Simulation summary

Q: What does PBEsol ΔSCF on r2SCAN+rVV10 geometries give for a Cl atom (in Cl3Si; bonded to Si; one of 3 alike) of reacted SiCl4 (split into Cl3Si (on O) and Cl (on Al)) on hydroxylated α-Al₂O₃(1-102) (4.1 terminal OH/nm², 4.1 bridging OH/nm²) (coverage 0.82 per nm²) (remark: its lab check passed, but had no case like this; other products may be lower)?
A: The Cl 2p3/2 binding energy (referenced to the vacuum level of the adsorbate-free surface, calibrated to one measured line) is 205.93 eV.